DFT results

compound & symmetry & case & theory & remark & result \\
\hline
indium zinc oxide (amorphous, 5 In per 1 Zn) & - & In atom (bonded to 6 O and 1 H; to 6 O without the defect; 1.91 Å from the defect) at an O vacancy with one H 2.3 Å away (charge -1; as H on metal; the missing O was bonded to 1 In and 2 Zn; the metals nearest to the vacant site are Zn at 1.5 Å, Zn at 1.6 Å, In at 1.8 Å, In at 3.0 Å and In at 3.7 Å) & DFT (r2SCAN) & not checked against measurements; a learned potential made the glass; it may ionize in a larger cell; metals trap two of the electrons, and in HSE06 such forms are almost never as stable as charge +1; without the cell's charged background, about 0.2 eV higher per unit of positive charge; with the core hole its sign may differ & initial-state indium 1s core-electron binding energy minus its mean value in the film without defects 0.01 eV; defect-induced initial-state shift in the In 1s binding energy of the same atom -0.16 eV \\
*Al(CH$_3$)F → *Al(CH$_3$) + *F over Pt(111) & - & - & harmonic transition-state theory on RPBE//rev-vdW-DF2 & a bond is so stretched that an adsorbate may be little more than its pieces & log10(k$_f$/s⁻¹) at 200 °C -5.6; log10(k$_f$/s⁻¹) at 300 °C -2.3; log10(k$_f$/s⁻¹) at 400 °C 0.1 \\
amorphous Ta2O5 with 4.7 OH per nm² & - & surface O atom (bonded to H and Ta, and to Ta of the adsorbate; level with the adsorbate-free surface's top heavy atom) beside the adsorbed product of the step O-Ta(NMe2)4* + H2O → O-Ta(NMe2)3(OH)* + HNMe2 (earlier: Ta(NMe2)5 binds at O-H and loses NMe2 as HNMe2), coverage 0.79 per nm² & PBEsol ΔSCF on r2SCAN+rVV10 geometries & its lab check passed, but had no case like this; one small patch, and a learned potential made the glass; the surface is metastable, as it has a lower form; the product may have lower forms & O 1s binding energy (referenced to the vacuum level of the adsorbate-free surface, calibrated to one measured line) 536.83 eV; O 1s binding energy shift relative to the substrate peak 1.49 eV \\
tetragonal Ru$_2$Al$_3$ & I4/mmm & free-standing 0.71 nm thick (001) film, 5-atomic-layer slab, Al-terminated on both sides, unrelaxed spacing of 1.26 Å to the subsurface Ru layer & PBEsol on rescaled r2SCAN geometries & - & DOS at E$_F$ 0.180 states/(eV atom) \\
OH-terminated m-HfO$_2$(001) (7.6 bridging OH nm⁻²) & - & C atom (in C8H25N4Sn; bonded to 3 H and N; one of 8 alike) of reacted Sn(NMe2)4 (turned into C8H25N4Sn (with H from the slab, on Hf and O)), θ = 0.95 nm⁻² & PBEsol ΔSCF on r2SCAN+rVV10 geometries & its lab check passed, but had no case like this; other products may be lower & C 1s binding energy (referenced to the vacuum level of the adsorbate-free surface, calibrated to one measured line) 290.86 eV \\
HCHO adsorbed on Rh(111) precovered with 9.9 CO per nm² & - & 1.01 nm² cell & rev-vdW-DF2 & - & nearest surface Rh distance from adsorbate O 2.12 Å; intra-adsorbate C–H bond length 1.10 Å; intra-adsorbate C–O bond length 1.23 Å \\
HfF2 adsorbed on Hf/N-terminated HfN(100) & - & - & RPBE//rev-vdW-DF2 & the same calculation in rev-vdW-DF2 missed its lab check & formation energy, ΔE$_{form}$, using solid Hf, HF gas and H$_2$ gas as references -3.43 eV \\
fluorinated wurtzite ZnO(10-10), with 11.9 F per nm² & - & ligand transfer F* + HfCl4 → Cl* + HfFCl3, which hands Cl to a top Zn atom (originally bonded to 4 F and 1 O), 1.34 nm² cell & RPBE//r2SCAN+rVV10 & not checked against measurements; the surface is metastable, as it has a lower form & pre-reaction adsorption energy, negative for a bound state -0.33 eV; overall reaction energy, separated reactants to separated products -0.65 eV; ΔE from separated reactants to adsorbed products, prior to desorption 0.26 eV; E$_{des}$ of the gaseous product -0.91 eV \\
single Ti atom on suspended single-layer 1H-MoTe$_2$ with one V_Te in the top face & - & in its adsorbed configuration, reached from the upper face & r2SCAN+rVV10 & this method missed its lab check & height above the mid-plane of the sheet 1.78 Å \\
amorphous SiO$_2$ (OSiMe3: 2.1 nm⁻², OH: 2.1 nm⁻²) & - & surface Si atom (bonded to O and 2 C, and to O of the adsorbate; 1.2 Å below the adsorbate-free surface's top heavy atom) beside reacted CF3COOH (turned into C3H4F3O2 (with CH3 from the slab, on Si)), θ = 0.69 nm⁻² & HSE06 ΔSCF on r2SCAN+rVV10 geometries & its lab check passed, but had no case like this; one small patch, and a learned potential made the glass; the surface is metastable, as it has a lower form; other products may be lower & Si 2p3/2 binding energy (referenced to the vacuum level of the adsorbate-free surface, calibrated to one measured line) 106.42 eV; Si 2p3/2 binding energy shift relative to the substrate peak -2.01 eV \\
Ni2Si & Pnma & He trapped at a vacancy of Si, He next to 10 Ni, including the vacancy's formation, He taken from He gas, removed Si referred to the pure element & DFT (r2SCAN) & not checked against measurements & energy of solution ΔE$_{sol}$ (ZPE not included) 4.17 eV; dissolution energy including zero-point vibrational energy 4.25 eV \\
hexagonal niobium(III) nitride & P$\bar{6}$m2 & indium substituting for niobium (In$_{Nb}$) & PBEsol on r2SCAN geometries & not checked against measurements & solution energy of In relative to bulk In and bulk Nb 5.07 eV \\
clean Cu(111) & - & surface Cu atom (bonded to 9 Cu, and to 2 C of the adsorbate; 0.1 Å above the adsorbate-free surface's top heavy atom; one of 2 alike) beside intact adsorbed C2H2, θ = 1.14 nm⁻² & RPBE ΔSCF on r2SCAN+rVV10 geometries & - & Cu 2p3/2 core-level binding energy (CLBE, Fermi-level reference, aligned to one measured peak) 932.86 eV; Cu 2p3/2 binding energy shift relative to the substrate peak 0.05 eV \\
cubic vanadium(IV) carbide & Fm$\bar{3}$m & F trapped at a vacancy of C, F coordination: 6 V + 12 C & PBEsol on rescaled r2SCAN geometries & not checked against measurements; run without spin, though r2SCAN would give the crystal moments & E$_b$ of interstitial F to the vacancy (no ZPE, E$_b$ > 0 for attraction) 2.46 eV; E$_b$(F–vacancy) for interstitial F (positive = bound, incl. r²SCAN ZPE) 2.46 eV \\
bare tetragonal SrTiO3(001), TiO2-ended & - & ordered monolayer of the carboxylic acid C13H26O2 (R-COOH → RCOO* + H*, R = dodecyl, H* on a surface anion) & r2SCAN+rVV10 on rev-vdW-DF2 geometries & this kind of calculation missed its lab check & molecular surface concentration (3.3 or 4.95, whichever has the lower energy per molecule) 3.30 molecules/nm² \\
bare GaN(10$\bar{1}$0) surface & - & ordered monolayer of the phosphonic acid C18H39O3P (R-PO(OH)2 → RPO3H* + H*, R = octadecyl, H* on a surface anion), areal density 3.04 nm⁻², 1-molecule supercell & rev-vdW-DF2 & this kind of calculation missed its lab check; such changes were mostly too negative; protons moved, so the layer isn't quite the equation's product & work function shift relative to the uncoated surface, from the vacuum potential step in the absence of band bending 0.47 eV \\
fluorinated anatase TiO$_2$(101), with 5.2 terminal F and 5.2 bridging F per nm² & - & I atom (bonded to Ti of the surface) of reacted SiH2I2 (split into FH2ISi (with F from the slab, with no bond to the surface) and I (on Ti)), θ = 0.86 nm⁻² & HSE06 ΔSCF on r2SCAN+rVV10 geometries & its lab check passed, but had no case like this; other products may be lower & I 3d5/2 binding energy (referenced to the vacuum level of the adsorbate-free surface, calibrated to one measured line) 625.77 eV \\
non-crystalline In–Ga–Zn oxide with [In]:[Ga]:[Zn] = 1:3:6 & - & O atom (bonded to 1 In, 1 Ga and 2 Zn at 1.87 to 2.15 Å), no defects, quench #8 & LAK on r2SCAN geometries & such values missed their lab check; a learned potential made the glass & ¹⁷O QCC (C_Q) 2.45 MHz \\
elemental silicon & - & iron interstitial defect complexed with a substitutional gold atom (Fe$_{i}$–Au$_{Si}$), charge -1, spin 2, about Cs symmetry, nucleus: Si with 3 Si at 2.33 to 2.34 Å, 1 Au at 2.41 Å and 1 Fe at 2.88 Å, 2.88 Å from the atom with the most spin & r2SCAN on HSE06 geometries & the ground state is unsure; the isotropic part lacks core polarization & isotropic hyperfine interaction with the ²⁹Si nucleus -14.0 MHz; anisotropic part b of the silicon-29 hyperfine interaction (where A∥ = a + 2b) -1.26 MHz \\
aqueous cleavage of the Ga-N bond of GaCl$_2$(H$_2$O)-NHGa(OH)$_2$(H$_2$O) (a cluster model of GaN) by H$_2$O$_2$ (keeping its O-O bond) & - & extra explicit waters: 3, etchant: 1 M, path: new group binds to the metal first & ωB97M-V/SMD//B3LYP-D4 & this method missed its lab check; the metal has fewer neighbors than in many solids, so may react far more easily than its film; the metal may hold too few waters; ωB97M-V's barriers on metals are below measured ones; forms with a further bridge, which can be much lower, were left out & largest free energy barrier at 25 °C measured from the reactants or any preceding minimum 69.9 kJ mol⁻¹; log10(k$_{Eyring}$/s⁻¹) per bond at 25 °C with 1 mol/L etchant 0.5 \\
reaction Ru(chd)* → Ru* + chd* on Al/Ru-terminated RuAl(110) & - & chd: 1,3-cyclohexadiene & harmonic transition-state theory on rev-vdW-DF2 & this method missed its lab check on barriers & log10(k$_f$/s⁻¹) at 200 °C 3.0; log10(k$_f$/s⁻¹) at 300 °C 4.6; log10(k$_f$/s⁻¹) at 400 °C 5.7; log10 of the reverse rate constant in s⁻¹ at 300 °C, per site at unit coverages 7.1 \\
AlN(0001) with 3/4 ML of F (1 ML = one per top-layer Al atom) & - & O atom (bonded to C) of intact adsorbed CO, θ = 1.00 nm⁻² & PBEsol ΔSCF on r2SCAN+rVV10 geometries & its lab check passed, but had no case like this; the slab has an unscreened polarization field; the slab's own field lowers the top's lines by roughly 0.55 eV against the substrate's; a bond of the surface opens; less sure, as electrons probably drifted into a level that the hole pulls down & O 1s binding energy (referenced to the vacuum level of the adsorbate-free surface, calibrated to one measured line) 541.49 eV \\
rutile germanium oxide & - & hydrogen interstitial defect complexed with gallium substituting for germanium (H$_{i}$–Ga$_{Ge}$), ground-state structure at each charge state q & DD-r2SCAN & not checked against measurements & lowest eigenvalue of the elastic dipole tensor in charge state 0 (positive for lattice expansion) 5.1 eV; P$_2$ (q = 0), elastic dipole tensor eigenvalue with P$_1$ ≤ P$_2$ ≤ P$_3$ (positive for expansion) 8.6 eV; highest principal component of the elastic dipole tensor, P$_{max}$ (charge state 0, positive for expansion of the host) 12.2 eV \\
regular Al-O bond in the near-interface region of Al$_2$O$_3$ on the In-terminated (001) surface of InAs & - & 2.4 Å into the amorphous Al2O3 from interface 1, the upper cation-terminated (001) face of InAs against Al2O3, total charge 0, reaction: among the atoms of Al-O + H2, a step that breaks O-Al, O-Al, Al-O, Al-O, Al-O, Al-O and H-H and forms In-H, Al-O, Al-O, O-Al and O-H & r2SCAN+rVV10 + transition-state theory with a kT/h prefactor & one path at one site in one model; a more direct path may be much lower; HSE06 and r2SCAN have different tops; not checked against measurements & log10(k$_f$/s⁻¹) with zero-point energy correction at 125 °C -0.3; log10(k$_f$/s⁻¹) with zero-point energy correction at 400 °C 5.3; log10 of the reverse-reaction rate per second with zero-point vibrational energy correction, 125 °C 2.7; log10 of the reverse-reaction rate per second with zero-point vibrational energy correction, 400 °C 7.1 \\